Simulation summary

When a surface As atom (bonded to 2 Ga and In, and to F of the adsorbate; 0.6 Å below the adsorbate-free surface's top heavy atom) beside reacted XeF2 (split into Xe (with no bond to the surface), F (on Ga) and F (on As)) on pristine In0.5Ga0.5As (110) facet (at a coverage of 0.69/nm²) is calculated with r²SCAN on r²SCAN+rVV10 geometries (remark: the alloy is an ordered stand-in; other products may be lower), the Q_Bader of As (ground state) is 0.12 e and the final-state Bader charge of As, including the core-hole charge is 0.09 e.
When the complex formed by a Si-on-Al substitution and a Te-on-As substitution in cubic AlAs (net charge 0 e) is calculated with DFT-r2SCAN, the As Bader charge (mean of 3 atoms, 2.6 Å from defect centre) is -1.72 e, the Al Bader charge (mean of 3 atoms, 3.9 Å from defect centre) is 1.98 e, the Al Bader charge (mean of 2 atoms, 4.0 Å from defect centre) is 1.99 e, the Al Bader charge (mean of 3 atoms, 4.2 Å from defect centre) is 1.99 e, the As Bader charge (mean of 3 atoms, 5.0 Å from defect centre) is -1.98 e and the Bader charge on a single As atom at 6.4 Å from the defect centre is -1.99 e.
We ran DFT-r2SCAN on the complex formed by a Cu-on-Ga substitution and interstitial H in zinc-blende AsGa [F-43m] (net charge -1 e) and found that its Bader charge on a single As atom at 2.4 Å from the defect centre is -0.28 e, its As Bader charge (mean of 3 atoms, 2.6 Å from defect centre) is -0.61 e, its Ga Bader charge (mean of 3 atoms, 3.8 Å from defect centre) is 0.66 e, its Ga Bader charge (mean of 4 atoms, 4.0 Å from defect centre) is 0.66 e and its Ga Bader charge (mean of 3 atoms, 4.3 Å from defect centre) is 0.66 e.